Computed values

We ran r²SCAN on an orthorhombic LaYO3(1 0 0) slab (6.0 Å thin film) and found that its electron affinity (EA) is 1.91 eV.